C₁₆H₁₄CoN₄O₂S₂ (space group #2) | r2SCAN+rVV10 | separation of the two highest valence bands in the VBM spin channel: 0.03 eV
TlFeBr₅ (space group #2) | r2SCAN+U+rVV10 shifted to the HSE06 gap | refractive index at 589 nm in a direction 40° from the a axis: 2.18 | refractive index at 589 nm in a direction 36° from the b axis: 2.38 | RI at 589 nm (41° from the c axis): 2.60
Sr₃Ga₉Al₂ (space group #71) | DFT (r2SCAN) | Ga 4s electron count per atom (filled states): 1.2 | occupied Ga 4s band center relative to the Fermi level: -6.25 eV | Ga 4p electron count per atom (filled states): 2.3 | occupied Ga 4p band center relative to the Fermi level: -3.14 eV | Al 3p electron count per atom (filled states): 2.1 | occupied Al 3p band center relative to the Fermi level: -3.55 eV
Sc₄Pt₃Ge (space group #166) | DFT (r2SCAN) (remark: metallic, and in good metals electrons carry most of the heat) | bulk/shear modulus ratio: 3.76 | longitudinal elastic wave velocity (v_l): 4.32 km/s | shear sound velocity: 1.91 km/s | average speed of sound: 2.16 km/s | Debye characteristic temperature: 245 K | lower limit of lattice thermal conductivity: 0.66 W/m-K